Task: estimate the r2SCAN+U result for cesium nickel oxide (CsNiO2) [Cmce].
Answer: formation energy per atom -1.2 eV/atom

Q: What does r2SCAN+U give for KFeSi2O6 [P1]?
A: The formation energy per atom is -2.6 eV/atom.

Task: estimate the r2SCAN+rVV10 result for ordered Cs1.5Na0.5Cl [P-3m1].
Answer: formation energy per atom -1.5 eV/atom

Task: estimate the r2SCAN+rVV10 result for potassium copper palladium chloride (K2CuPdCl6) [Pc].
Answer: formation energy per atom -1.4 eV/atom

Q: What does r2SCAN+U give for LiCa3VO5 [C2]?
A: The formation energy per atom is -2.9 eV/atom.

Task: estimate the DFT (r2SCAN) result for sodium copper titanium telluride (NaCu2Ti2Te4) [R3m].
Answer: formation energy per atom -0.5 eV/atom

Q: What does DFT (r2SCAN) give for cesium lithium mercury sulfide (Cs2Li2Hg3S5) [Cm]?
A: The formation energy per atom is -0.9 eV/atom.

Q: What does DFT (r2SCAN) give for B4CO4 [Cmc21]?
A: The formation energy per atom is -1.8 eV/atom.

Task: estimate the DFT (PBE) result for K2SrSn4 intermetallic [C2/c] (spin polarization neglected).
Answer: formation energy per atom -0.3 eV/atom

Q: What does r2SCAN+D4 give for (CH3OF)(HCl) [P21]?
A: The formation energy per atom is -0.8 eV/atom.

Q: What does DFT (r2SCAN) give for GdPt2Be [Pnma]?
A: The formation energy per atom is -1.0 eV/atom.

Q: What does DFT (r2SCAN) give for Mn4Co3Al intermetallic [Im-3m]?
A: The formation energy per atom is -0.2 eV/atom.

Task: estimate the DFT (r2SCAN) result for silver difluoride [C2].
Answer: formation energy per atom -1.3 eV/atom
When AgF2 (Pbca) is measured, the formation enthalpy is -354 kJ/mol (298.15 K).

Q: What does DFT (r2SCAN) give for gadolinium manganese hydride (GdMn2H6) [F-43m]?
A: The formation energy per atom is -0.4 eV/atom.

Q: What does DFT (r2SCAN) give for O4TeZr [P2/c]?
A: The formation energy per atom is -2.2 eV/atom.

Q: What does DFT (PBEsol) give for samarium gold germanide (SmAu2Ge2) [I4/mmm]?
A: The formation energy per atom is -0.6 eV/atom.

Task: estimate the DFT (r2SCAN) result for sodium iron sulfide (Na8Fe3S8) [C2].
Answer: formation energy per atom -1.1 eV/atom

Q: What does DFT (PBE) give for Fe7Pt intermetallic [Im-3m]?
A: The formation energy per atom is 0.0 eV/atom.

Task: estimate the DFT (r2SCAN) result for scandium iridium carbide (Sc3IrC4) [C2/m].
Answer: formation energy per atom -0.6 eV/atom

Q: What does hybrid DFT (HSE06) give for olivine NaMnPO4 [Pnma]?
A: The formation energy per atom is -2.3 eV/atom.

Task: estimate the DFT (r2SCAN) result for titanium manganese silicide (TiMnSi) [P-62m] (spin polarization neglected).
Answer: formation energy per atom -0.6 eV/atom

Q: What does r2SCAN+rVV10 give for sodium chromium chloride (NaCrCl2) [P2/c]?
A: The formation energy per atom is -1.3 eV/atom.

Task: estimate the DFT (PBE) result for Co5Pt13Sn2 intermetallic [P4/mmm].
Answer: formation energy per atom -0.2 eV/atom

Task: estimate the DFT (PBE) result for gallium aluminum oxide (GaAlO3) [R-3].
Answer: formation energy per atom -2.4 eV/atom